Task: estimate the PBEsol on HSE06 geometries result for Be on B's site next to C on N's site in BN [F-43m] (charge -1, spin 1/2, about C3v symmetry).
Answer: net spin on all the B atoms 0.07 electrons, net spin on all the Be atoms 0.14 electrons, net spin on all the C atoms 0.50 electrons and net spin on all the N atoms 0.30 electrons